{"formula": "single copper adatom on Ru(0001) whose surface layer is a quarter Bi", "xc": "GGA-PBEsol", "remark": "not checked against measurements; the clean slab's structure differs between functionals; the added element's arrangement is assumed", "hopping diffusion barrier in the easiest direction [eV]": 0.663, "barrier for exchange with a surface atom [eV]": 0.814}
{"formula": "a-SiO2 with a surface OH coverage of 4.1 per nm²", "case": "reaction O-H* + Ru(dmpd)2 → O-Ru(dmpd)* + Hdmpd (Ru(dmpd)2 = bis(2,4-dimethylpentadienyl)ruthenium) at a full inhibitor layer of acetic acid (bound by AcOH + OH* → C2H3O2* + H2O; 3.4 per nm²), 1.45 nm² surface unit cell", "xc": "optB88-vdW//r2SCAN+rVV10", "remark": "not checked against measurements; from a constrained structure, not a true saddle; one patch of a glass that a learned potential made; the slab has a lower form", "transition-state energy (relative to the separated reactants) [eV]": 0.32, "activation barrier (from the adsorbed state) [eV]": 1.34, "shift of the transition-state energy by the inhibitor (inhibited less uninhibited surface, each at its best site) [eV]": 0.59}